First-principles data

We ran rVV10 on C5FeSe5 (space group C2/c) and found that its formation energy from the elements is 0.92 eV/atom.
We ran DFT-PBEsol on Au4In3Sb3 (gold indium antimonide) (space group P3m1) (-2% isotropic strain within the (0001) plane) and found that its N(E) within ~0.2 eV of EF is 0.373 states/eV per atom, its strain energy is 5.993 meV/atom and its average in-plane stress (tensile positive) is -1.984 GPa.
When RbKNaSb (rubidium potassium sodium antimonide) (space group P-6m2) is calculated with PBEsol+D3+SOC (remark: doubtful: the gap is so narrow that the bands may be crossed or inverted), the calculated band-gap energy is 0.14 eV.
When C5H5NTe3 (space group P-1) is calculated with r2SCAN+D3(BJ), the formation energy from the elements is 0.29 eV/atom.